formula, space group, functional, average partial charge on vanadium by Bader partitioning [e], average partial charge on rhodium by Bader partitioning [e], average partial charge on platinum by Bader partitioning [e]
triclinic VRh8Pt2, "P-1, triclinic", r2SCAN, 1.31, -0.06, -0.42